Simulation summary

1. ScBi2S4Br in C2/m: DFT (PBEsol) (remark: doubtful: it relaxed to a cell whose proportions differ from the given one's by over 8%) calculated maximum gap around the Fermi energy 1.697 eV, calculated gap between the highest occupied and lowest unoccupied levels 1.697 eV
2. NaCu3Hg2Ge2S8 in C2: DFT (r2SCAN) directionally averaged hole effective mass (harmonic mean) 0.364 m_e, mixing energy relative to Na2HgGeS4 and Cu2HgGeS4 in the I-42m structure 19.07 meV atom⁻¹
3. Ca2Ir3Si in R-3m, As substitutional on Si (AsSi), 1 in 4: DFT (PBEsol) average DOS within approximately ±0.4 eV of the Fermi level 0.656 states/eV per atom
4. LaRu2Sb2(101) surface in I4/mmm, 4.1 Å film: DFT (r2SCAN) electron work function 4.51 eV